First-principles data

* Mg2Zn3S5 in R3m, no. 160, Br_S defect (site 5 of 5), 20% Br substitution: DFT (r2SCAN) lattice constant a 3.921 Å, lattice constant c 51.22 Å, mean distance from the doped site to its 4 nearest neighbours 2.810 Å, change in volume per atom 9.332 %
* Sn2SeTe in R-3m, no. 166: DFT-PBEsol lattice constant a 4.325 Å, lattice constant c 21.09 Å
* NbSnS2Se2 in Pm, no. 6: PBE+D3(BJ) lattice constant a 5.793 Å, lattice constant b 3.594 Å, lattice constant c 6.636 Å, density 5.213 g/cm³, mean distance to the nearest neighbour 2.530 Å, β of the conventional cell 91.20 °
* Ru2CoCuAl8 in P4/mmm, no. 123: DFT-PBE lattice constant a 6.005 Å, lattice constant c 5.478 Å
* NbMoN2 in Pmm2, no. 25, C_N defect (next to 2 Mo and 4 Nb), 6.25% C substitution: DFT-PBEsol lattice constant a 2.829 Å, lattice constant b 2.894 Å, lattice constant c 5.013 Å, mean distance from the doped site to its 6 nearest neighbours 2.193 Å, change in volume per atom 0.214 %
* Li2GaAlO4 in C2/m, no. 12: DFT-PBE lattice constant a 9.796 Å, lattice constant b 2.885 Å, lattice constant c 5.015 Å, density 4.150 g/cm³, mean distance to the nearest neighbour 1.993 Å, β of the conventional cell 99.67 °
* LiNbO3-type LiTaO3, Ti_Ta defect, substituted fraction x = 1/8: DFT-PBEsol lattice constant a 5.130 Å, lattice constant c 13.76 Å, mean distance from the doped site to its 6 nearest neighbours 1.969 Å, change in volume per atom -0.452 %
* Ga3AlAs4 in Amm2, no. 38, Ge_Al defect, substituted fraction x = 1/4: DFT-PBE lattice constant a 4.108 Å, lattice constant b 8.152 Å, lattice constant c 11.54 Å, mean distance from the doped site to its 4 nearest neighbours 2.548 Å, change in volume per atom 1.126 %
* Sc2AlN3 in C2/m: DFT-PBE lattice constant a 9.723 Å, lattice constant b 4.445 Å, lattice constant c 6.176 Å, β of the conventional cell 107.7 °
* fluorite-type ScH2 in Fm-3m, no. 225, O_H defect, 3.12% O substitution: DFT (r2SCAN) lattice constant a 4.788 Å, mean distance from the doped site to its 4 nearest neighbours 2.063 Å, change in volume per atom 1.038 %
* Ga3Al2P5 in Cm, no. 8: DFT-PBEsol lattice constant a 6.676 Å, lattice constant b 3.855 Å, lattice constant c 15.89 Å
* In3GaTe2Se2 in P3m1, no. 156: PBE+D3(BJ) lattice constant a 4.123 Å, lattice constant c 16.66 Å
* ringwoodite (Mg2SiO4), Sb_Si defect, substituted fraction x = 1/4: DFT-PBEsol lattice constant a 8.243 Å, mean distance from the doped site to its 4 nearest neighbours 1.992 Å, change in volume per atom 6.310 %
* Si2CGe in Pmm2, Sb substituting for Si (next to 2 Ge and 2 Si), 1 in 16: DFT-PBE lattice constant a 3.497 Å, lattice constant b 3.623 Å, lattice constant c 5.133 Å, mean distance from the doped site to its 4 nearest neighbours 2.525 Å, change in volume per atom 2.253 %
* Hf3WAl2C2 in P3m1, B substituting for C (next to 3 Hf and 3 W), 1 in 8: DFT-PBEsol lattice constant a 3.177 Å, lattice constant c 14.08 Å, mean distance from the doped site to its 6 nearest neighbours 2.223 Å, change in volume per atom 0.549 %
* InGaO2, nanosheet: DFT-PBE lattice constant a 3.223 Å, mean distance to the nearest neighbour 1.991 Å, height between the outermost atoms 3.854 Å, mean distance from In to its 3 nearest neighbours 2.349 Å